DFT results

cubic OSZr / r²SCAN / computed offset of the absorption edge above Eg: 0.65 eV
LiAlCl4 (I-4), gap: HSE06, wavelength: 589, thickness: 500 / an independent-particle absorption spectrum (r2SCAN+rVV10, shifted to HSE06's gap) / computed offset of the absorption edge above Eg: 0.22 eV / spread in the absorption edge across light polarizations: 0.00 eV / absorption coefficient at 589 nm: 0.00 per μm / theoretical maximum solar cell efficiency for a film 500 nm thick: 0.0 % / refractive index at a wavelength of 589 nm: 1.64 / optical birefringence at 589 nm: 0.001
cubic AsB₃S₃Se₃ (Pa3̄), gap: HSE06, wavelength: 589, thickness: 500 / an independent-particle absorption spectrum (r2SCAN, shifted to HSE06's gap) / computed offset of the absorption edge above Eg: 0.26 eV / refractive index at a wavelength of 589 nm: 2.27 / optical birefringence at 589 nm: 0.000
trigonal BrCl₄Ge (P3̄), gap: HSE06, wavelength: 589, thickness: 500 / an independent-particle absorption spectrum (r2SCAN, shifted to HSE06's gap) / computed offset of the absorption edge above Eg: 2.17 eV / absorption coefficient at 589 nm: 0.00 per μm / theoretical maximum solar cell efficiency for a film 500 nm thick: 0.1 % / refractive index at a wavelength of 589 nm: 1.65 / optical birefringence at 589 nm: 0.107
monoclinic BrIPd (P2₁/c), gap: HSE06, wavelength: 589, thickness: 500 / an independent-particle absorption spectrum (r2SCAN, shifted to HSE06's gap) / computed offset of the absorption edge above Eg: 0.03 eV / spread in the absorption edge across light polarizations: 0.29 eV / absorption coefficient at 589 nm: 38.54 per μm / theoretical maximum solar cell efficiency for a film 500 nm thick: 31.5 % / refractive index at a wavelength of 589 nm: 4.10 / optical birefringence at 589 nm: 0.886
r-BN (R3m), gap: HSE06, wavelength: 589, thickness: 500 / an independent-particle absorption spectrum (r2SCAN, shifted to HSE06's gap) / computed offset of the absorption edge above Eg: 0.55 eV / spread in the absorption edge across light polarizations: 0.00 eV / absorption coefficient at 589 nm: 0.00 per μm / theoretical maximum solar cell efficiency for a film 500 nm thick: 0.0 % / V-number: 35.4
orthorhombic Ca₃NaSbSn (Pmn2₁), gap: G0W0, wavelength: 700, thickness: 500 / an independent-particle absorption spectrum (r2SCAN, shifted to G0W0's gap) / computed offset of the absorption edge above Eg: 0.05 eV / refractive index at a wavelength of 700 nm: 3.94 / optical birefringence at 700 nm: 0.463
tetragonal CaS₂Sn (I4₁/amd), gap: own, wavelength: 589, thickness: 500 / an independent-particle absorption spectrum (r2SCAN, shifted to r2SCAN+rVV10's gap) / computed offset of the absorption edge above Eg: 0.04 eV / spread in the absorption edge across light polarizations: 1.14 eV / absorption coefficient at 589 nm: 27.20 per μm / theoretical maximum solar cell efficiency for a film 500 nm thick: 24.4 % / refractive index at a wavelength of 589 nm: 3.71 / optical birefringence at 589 nm: 0.663
orthorhombic AgAsNa₂ (Cmcm), gap: HSE06, wavelength: 589, thickness: 500 / an independent-particle absorption spectrum (r2SCAN+rVV10, shifted to HSE06's gap) / computed offset of the absorption edge above Eg: 0.29 eV / spread in the absorption edge across light polarizations: 0.64 eV / absorption coefficient at 589 nm: 24.61 per μm / theoretical maximum solar cell efficiency for a film 500 nm thick: 27.6 % / refractive index at a wavelength of 589 nm: 3.51 / optical birefringence at 589 nm: 1.205
Al2WO6 (P312) / an independent-particle absorption spectrum (r2SCAN+rVV10, shifted to G0W0's gap) / computed offset of the absorption edge above Eg: 0.20 eV
BaSnH (P21/m), gap: G0W0, wavelength: 1064, thickness: 500 / an independent-particle absorption spectrum (r2SCAN, shifted to G0W0's gap) / computed offset of the absorption edge above Eg: 0.52 eV / spread in the absorption edge across light polarizations: 0.53 eV / absorption coefficient at 1064 nm: 2.34 per μm / theoretical maximum solar cell efficiency for a film 500 nm thick: 10.4 % / refractive index at a wavelength of 1064 nm: 3.94 / optical birefringence at 1064 nm: 1.208
tetragonal CaSnTe₂ (P4/mmm), gap: own, wavelength: 589, thickness: 500 / r2SCAN+rVV10 / computed offset of the absorption edge above Eg: 0.14 eV / computed Kane energy parameter of the lowest vertical band-to-band transition: 1.75 eV / spread in the absorption edge across light polarizations: 0.03 eV / absorption coefficient at 589 nm: 76.13 per μm / theoretical maximum solar cell efficiency for a film 500 nm thick: 8.4 % / refractive index at a wavelength of 589 nm: 2.41